DFT results

At the DFT-HSE06 level, InGaTe3 (Cc) shows a calculated band gap of 1.4 eV.
At the DFT-r2SCAN level, RbCeSnSe4 (P4/nbm) shows a formation enthalpy of -1.3 eV per atom.
At the PBE0 level, Ba2Ca3Si2N6 (C2/c) shows an Eg (PBE0) of 3.50 eV.
According to r2SCAN+rVV10, the (10-1) facet of K2PbSnIBrCl4 (P-1) has a surface formation energy of 0.2 J/m^2.
At the an optimally tuned hybrid with spin-orbit coupling level, chalcopyrite Ga0.5Al0.5As (I-42d) shows a calculated band gap of 2.1 eV.
According to DFT-r2SCAN, the (102) facet of ScWO4Cl (P4/nmm) has a surface formation energy of 0.4 J/m^2.
According to r2SCAN+U, Rb2LiFeF6 (Fm-3m) has a largest atomic magnetic moment of 4.09 μB, a μ_0M_s of 0.00 T and an energetic preference for ferromagnetism over the lowest-lying alternative ordering of -1 meV per magnetic atom.
According to r2SCAN+rVV10, Pd4Pt2Au3Bi (I4/mmm) has an E_hull (compound itself excluded from the hull) of 46 meV per atom and an electronic density of states at the Fermi level N(EF) of 0.41 per eV per atom.
According to DFT-r2SCAN, delafossite CuScO2 (R-3m) has a K0 of 150 GPa.
At the DFT-HSE06 level, CuZn2AlS4 (Pmn2_1) shows an average volume per atom of 19 Å³/atom.
According to DFT-r2SCAN, the (02-21) facet of La3AsSe3 (R3c) has a surface formation energy of 0.8 J/m^2.
According to r2SCAN+rVV10, the (001) facet of KCoGa4 (Pmma) (spin-unpolarized) has a surface formation energy of 0.5 J/m^2.
At the DFT-r2SCAN level, the (331) facet of Li6VO5Cl (F-43m) shows a surface formation energy of 0.7 J/m^2.
At the DFT-HSE06 level, RhSn10Ge4SbO32 (Cm) shows a formation enthalpy of -1.6 eV per atom.
At the G₀W₀@r2SCAN level, Li2SrO2 (P-3m1) shows a calculated QP gap at the G0W0 level of 6.94 eV.
At the DFT-r2SCAN level, SrLaCu2Ge2N2 (P4mm) shows an average volume per atom of 17 Å³/atom.